DFT results

## ordered CaSe$_{0.25}$S$_{0.75}$ [Pm$\bar{3}$m, cubic]
DFT (LDA) results
remark: doubtful: it includes the strain energy of another functional's geometry
energy of mixing from CaS and CaSe in the Fm-3m structure: 12.72 meV/atom